Within HSE06 on r²SCAN geometries, a Ga atom (bonded to 6 O at 1.89 to 2.25 Å) in am-Ga2O3 (melt-quench model no. 7, without defects) (remark: such values missed their lab check; a learned potential made the glass) is found to have a ⁷¹Ga quadrupole coupling C_Q (eQV_zz/h) of -17.8 MHz. A Ga atom (bonded to 4 O; 3.56 Å from the defect) at interstitial H (charge -1; as H on metal; nearest metals Ga at 1.5 Å, Zn at 2.4 Å, Ga at 2.5 Å, Ga at 2.9 Å and Ga at 3.3 Å) in amorphous Ga-Zn oxide (Ga:Zn = 2:1) was studied in r2SCAN (remark: such values missed their lab check; a learned potential made the glass; usually not the lowest form at this charge; the sign means little, as η is near 1), where its ⁷¹Ga quadrupole coupling C_Q (eQV_zz/h) equals 13.8 MHz and its asymmetry parameter η of the electric field gradient tensor equals 0.95. Within LAK on r²SCAN geometries, a Ga atom (bonded to 5 O; 2.77 Å from the defect) at interstitial H (charge +1; as a hydroxyl; nearest metals Ga at 2.5 Å, Ga at 2.6 Å, In at 2.8 Å, Ga at 2.8 Å and In at 2.9 Å) in amorphous indium gallium oxide with an atomic In:Ga ratio of 1:5 (remark: such values missed their lab check; a learned potential made the glass) is found to have a ⁷¹Ga quadrupole coupling C_Q (eQV_zz/h) of 13.9 MHz. A Ga atom (neighbours O at 1.84, 1.84 and 1.88 Å; H at 1.55 Å; nearest metal Zn at 3.01 Å; 1.55 Å from the defect) at an O vacancy with one H 3.9 Å away (charge -1; as H on metal; the missing O was bonded to 2 Ga and 2 Zn; the metals nearest to the vacant site are Ga at 1.4 Å, Ga at 1.7 Å, Ga at 2.1 Å, Ga at 3.0 Å and Ga at 3.6 Å) in amorphous gallium zinc oxide with an atomic Ga:Zn ratio of 5:1 was studied in r2SCAN (remark: such values missed their lab check; a learned potential made the glass; metals trap two of the electrons; the sign means little, as η is near 1), where its ⁷¹Ga quadrupole coupling C_Q (eQV_zz/h) equals 20.6 MHz and its asymmetry parameter η of the electric field gradient tensor equals 0.91. Within LAK on r²SCAN geometries, a Ga atom (neighbours O at 1.79, 1.82 and 1.84 Å; H at 1.63 Å; nearest metal In at 3.06 Å; 1.63 Å from the defect) at interstitial H (charge -1; as H on metal; nearest metals Ga at 1.6 Å, In at 1.9 Å, Ga at 2.9 Å, Ga at 3.3 Å and In at 3.6 Å) in amorphous indium gallium oxide with an atomic In:Ga ratio of 1:2 (remark: such values missed their lab check; a learned potential made the glass; usually not the lowest form at this charge) is found to have a ⁷¹Ga quadrupole coupling C_Q (eQV_zz/h) of 15.7 MHz and an asymmetry parameter η of the electric field gradient tensor of 0.27. Within HSE06 on r²SCAN geometries, a Ga atom (bonded to 5 O; to 4 O without the defect; 3.92 Å from the defect) at interstitial H (charge -1; as H on metal; nearest metals Zn at 1.6 Å, In at 1.9 Å, Zn at 2.5 Å, Ga at 3.5 Å and Ga at 3.5 Å) in am-InGaZnO4 (remark: such values missed their lab check; a learned potential made the glass; usually not the lowest form at this charge) is found to have a ⁷¹Ga quadrupole coupling C_Q (eQV_zz/h) of -24.6 MHz. A Ga atom (bonded to 4 O; 3.65 Å from the defect) at two interstitial H from a split H2 (charge 0; as one H on metal and a hydroxyl; the metals nearest to either H are In at 1.8 Å, Ga at 2.3 Å, In at 2.7 Å, In at 2.7 Å and In at 2.8 Å) in amorphous indium gallium oxide with an atomic In:Ga ratio of 1:1 was studied in LAK on r²SCAN geometries (remark: such values missed their lab check; a learned potential made the glass), where its ⁷¹Ga quadrupole coupling C_Q (eQV_zz/h) equals -17.5 MHz. A Ga atom (with a share of the trapped electrons; neighbours O at 1.87, 1.89 and 1.91 Å; nearest metal In at 2.62 Å; 1.72 Å from the defect) at an O vacancy holding one H (charge -1; as H on metal; the missing O was bonded to 1 In and 2 Ga; nearest metals Ga at 1.7 Å, In at 1.8 Å, Ga at 2.1 Å, Ga at 3.0 Å and Ga at 3.5 Å) in amorphous oxide with a metal composition of In:Ga:Zn = 2:3:1 was studied in HSE06 on r²SCAN geometries (remark: such values missed their lab check; a learned potential made the glass; the structure isn't a minimum in HSE06; metals trap two of the electrons, and in HSE06 such forms are almost never as stable as charge +1; includes a lasting rearrangement of the glass), where its ⁷¹Ga quadrupole coupling C_Q (eQV_zz/h) equals -14.1 MHz and its asymmetry parameter η of the electric field gradient tensor equals 0.17.